Simulation summary

Hg₃Mn₄S₃Te₄ (space group R3m) by PET-OMat-S (machine-learned potential) => c44 11.43 GPa, ν_VRH 0.359, longitudinal wave speed c_L in a polycrystal 3.102 km/s, shear sound speed (polycrystalline) 1.457 km/s, θ_D^el 157.9 K
Pt₃Zn₄ (space group R-3m) by SevenNet-l3i5 (machine-learned potential) => c44 22.68 GPa, ν_VRH 0.427, longitudinal wave speed c_L in a polycrystal 3.712 km/s, shear sound speed (polycrystalline) 1.324 km/s, θ_D^el 177.4 K
MnNi₄Ge₆ (space group I-42m) by SevenNet-l3i5 (machine-learned potential) => c44 24.29 GPa, ν_VRH 0.380, longitudinal wave speed c_L in a polycrystal 4.531 km/s, shear sound speed (polycrystalline) 1.995 km/s, θ_D^el 270.1 K
SnGe₅N₈ (space group F-43m) by HSE06 => c44 216.3 GPa, ν_VRH 0.240, hardness (Vickers, empirical estimate) 23.11 GPa, longitudinal wave speed c_L in a polycrystal 8.119 km/s, shear sound speed (polycrystalline) 4.746 km/s, θ_D^el 718.6 K
Au₄B (space group R-3m) by PET-OMAD-S (machine-learned potential) => c44 27.44 GPa, ν_VRH 0.425, longitudinal wave speed c_L in a polycrystal 3.281 km/s, shear sound speed (polycrystalline) 1.184 km/s, θ_D^el 160.0 K
MgZrCu (space group P4/nmm) by PET-OMat-S (machine-learned potential) => c44 45.80 GPa, ν_VRH 0.257, longitudinal wave speed c_L in a polycrystal 4.712 km/s, shear sound speed (polycrystalline) 2.696 km/s, θ_D^el 335.0 K
CdInBiTe (space group R3m) by LDA => c44 14.43 GPa, ν_VRH 0.341, longitudinal wave speed c_L in a polycrystal 3.144 km/s, shear sound speed (polycrystalline) 1.544 km/s, θ_D^el 158.1 K
Ag2TiCl6 (space group R-3), on the lattice of Ag2ZrCl6 by PET-MAD-S 1.6+D3(BJ) (machine-learned potential) => c44 6.49 GPa, ν_VRH 0.275
KAgH3 (space group I4/mmm) by PBEsol => c44 26.21 GPa, ν_VRH 0.185, longitudinal wave speed c_L in a polycrystal 3.171 km/s, shear sound speed (polycrystalline) 1.972 km/s, θ_D^el 278.5 K
Hg₃ZnS₂Te₂ (space group P3m1), keeping the Cd₃ZnS₂Te₂ lattice by SevenNet-0 (machine-learned potential) => c44 4.71 GPa, ν_VRH 0.426, longitudinal wave speed c_L in a polycrystal 2.760 km/s, shear sound speed (polycrystalline) 0.991 km/s, θ_D^el 108.5 K
LiZn2AlO4 (space group I-42m) by MACE-MPA-0 (machine-learned potential) => c44 83.16 GPa, ν_VRH 0.310, longitudinal wave speed c_L in a polycrystal 6.602 km/s, shear sound speed (polycrystalline) 3.465 km/s, θ_D^el 511.9 K
B2 InY by r2SCAN => c44 47.86 GPa, ν_VRH 0.335
LaNiO₆Br (space group P312) by CHGNet 0.3.0 (machine-learned potential) (remark: not the ground state) => c44 32.64 GPa, ν_VRH 0.386, longitudinal wave speed c_L in a polycrystal 5.674 km/s, shear sound speed (polycrystalline) 2.447 km/s, θ_D^el 350.3 K
Ir₃Co₂ (space group I4/mmm) by PET-OMat-S (machine-learned potential) => c44 202.3 GPa, ν_VRH 0.230, longitudinal wave speed c_L in a polycrystal 5.142 km/s, shear sound speed (polycrystalline) 3.046 km/s, θ_D^el 426.5 K
CdGa₂ (space group I4/mmm) by HSE06 (remark: doubtful: it relaxed to a cell whose proportions differ from the given one's by over 8%) => c44 4.06 GPa
Ti₂V₂C₃ (space group R3m) by PET-OMAD-S (machine-learned potential) => c44 36.09 GPa, ν_VRH 0.328, longitudinal wave speed c_L in a polycrystal 7.506 km/s, shear sound speed (polycrystalline) 3.797 km/s, θ_D^el 581.8 K
Zr₂Ti₂Mo₃N₇ (space group R3m) by PET-OMat-S (machine-learned potential) => c44 161.9 GPa, ν_VRH 0.328, longitudinal wave speed c_L in a polycrystal 7.380 km/s, shear sound speed (polycrystalline) 3.732 km/s, θ_D^el 568.4 K
Ca₂NiO₃F (space group P4/nmm) by HSE06 => c44 38.97 GPa, largest atomic spin magnetic moment 0.818 Bohr magnetons, ν_VRH 0.310, longitudinal wave speed c_L in a polycrystal 7.080 km/s, shear sound speed (polycrystalline) 3.715 km/s, θ_D^el 542.6 K
AgCd₂AlTe₄ (space group I-42m) by PET-MAD-S 1.6+D3(BJ) (machine-learned potential) => c44 19.54 GPa, ν_VRH 0.359, longitudinal wave speed c_L in a polycrystal 3.331 km/s, shear sound speed (polycrystalline) 1.560 km/s, θ_D^el 164.3 K
Au4CuSn4 (space group I-42m) by MACE-MPA-0 (machine-learned potential) => c44 5.73 GPa, ν_VRH 0.432, longitudinal wave speed c_L in a polycrystal 2.667 km/s, shear sound speed (polycrystalline) 0.921 km/s, θ_D^el 109.9 K
Cu2ZnGaTe4 (space group I-4) by SevenNet-l3i5 (machine-learned potential) => c44 25.50 GPa, ν_VRH 0.333, longitudinal wave speed c_L in a polycrystal 3.427 km/s, shear sound speed (polycrystalline) 1.716 km/s, θ_D^el 188.9 K
NbTi2SiC4 (space group P3m1) by MACE-MPA-0 (machine-learned potential) => c44 45.59 GPa, ν_VRH 0.350, longitudinal wave speed c_L in a polycrystal 7.202 km/s, shear sound speed (polycrystalline) 3.460 km/s, θ_D^el 494.3 K
Nb₄Al₃ (space group P6/mmm) by PET-OMAD-S (machine-learned potential) => c44 80.05 GPa, ν_VRH 0.256, longitudinal wave speed c_L in a polycrystal 6.367 km/s, shear sound speed (polycrystalline) 3.644 km/s, θ_D^el 474.0 K
Hf₃Pt₄ (space group I4/mmm) by PET-OMAD-S (machine-learned potential) => c44 73.42 GPa, ν_VRH 0.323, longitudinal wave speed c_L in a polycrystal 3.739 km/s, shear sound speed (polycrystalline) 1.912 km/s, θ_D^el 245.2 K
In₃AlAs₂Sb₂ (space group P-4m2) by MACE-MPA-0 (machine-learned potential) => c44 30.35 GPa, ν_VRH 0.310, hardness (Vickers, empirical estimate) 3.248 GPa, longitudinal wave speed c_L in a polycrystal 3.898 km/s, shear sound speed (polycrystalline) 2.045 km/s, θ_D^el 217.1 K
Ni₉AuPb₂ (space group P4/mmm) by SevenNet-l3i5 (machine-learned potential) => c44 71.31 GPa, ν_VRH 0.338, longitudinal wave speed c_L in a polycrystal 4.398 km/s, shear sound speed (polycrystalline) 2.177 km/s, θ_D^el 306.5 K
La2YAg (space group I4/mmm) by PET-OMat-S (machine-learned potential) => c44 27.30 GPa, ν_VRH 0.255, longitudinal wave speed c_L in a polycrystal 3.099 km/s, shear sound speed (polycrystalline) 1.778 km/s, θ_D^el 187.2 K
Ti₂Fe₂RhPdAl₂ (space group P-4m2) by PET-OMat-S (machine-learned potential) => c44 98.28 GPa, ν_VRH 0.302, longitudinal wave speed c_L in a polycrystal 6.341 km/s, shear sound speed (polycrystalline) 3.377 km/s, θ_D^el 471.8 K
CoCuAs (space group F-43m) by WC => c44 45.79 GPa, ν_VRH 0.413, longitudinal wave speed c_L in a polycrystal 4.798 km/s, shear sound speed (polycrystalline) 1.847 km/s, θ_D^el 259.6 K
Ca₂TaPt₄Si₃ (space group P-4m2) by SevenNet-0 (machine-learned potential) => c44 31.52 GPa, ν_VRH 0.411, longitudinal wave speed c_L in a polycrystal 4.269 km/s, shear sound speed (polycrystalline) 1.657 km/s, θ_D^el 212.9 K
Zr₂AuAl₃ (space group R-3m) by PET-OMat-S (machine-learned potential) => c44 78.20 GPa, ν_VRH 0.225, longitudinal wave speed c_L in a polycrystal 5.633 km/s, shear sound speed (polycrystalline) 3.357 km/s, θ_D^el 423.3 K
BeHg₃S₂Te₂ (space group R3m), keeping the BeCd₃S₂Te₂ lattice by SG4 => c44 7.95 GPa, ν_VRH 0.393, longitudinal wave speed c_L in a polycrystal 3.149 km/s, shear sound speed (polycrystalline) 1.322 km/s, θ_D^el 149.8 K